First-principles data

At the HSE06 ΔSCF on r2SCAN+rVV10 geometries level, an N atom (in C6H20HfN3O3Zr; bonded to 2 C and Zr; one of 3 alike) of the adsorbed product of the step Hf-O-H* + Zr(NMe2)4 → Hf-O-Zr(NMe2)3* + HNMe2 (earlier: HfCl4 binds at O-H and loses Cl as HCl, then H2O replaces the grafted group's Cl with OH, releasing HCl (three times)) on α-cristobalite SiO2 (101) with silanol number αOH = 4.9 nm⁻² (single silanols) (adsorption density 0.61 nm⁻²) (remark: not checked against measurements; the product may have lower forms) shows a nitrogen 1s binding energy minus that of nitrogen bonded to 2 carbon atoms and one zirconium atom in gaseous Zr(NMe2)4 of 0.12 eV.